Calculated properties

[r2SCAN meta-GGA] a-InGaZnO₄ obtained at a quenching rate of 3 K ps⁻¹, Ga atom (bonded to 4 O; 3.62 Å from the defect) at an O vacancy (charge +2; the missing O was bonded to 1 Ga and 2 Zn; nearest metals Ga at 2.0 Å, Zn at 2.1 Å, Zn at 2.7 Å, Ga at 3.1 Å and Ga at 3.1 Å) (remark: such values missed their lab check; a learned potential made the glass; the structure isn't a minimum in HSE06; includes a lasting rearrangement of the glass): nuclear quadrupole coupling constant C_Q of ⁷¹Ga = -21.8 MHz, asymmetry parameter of the nuclear quadrupole interaction = 0.25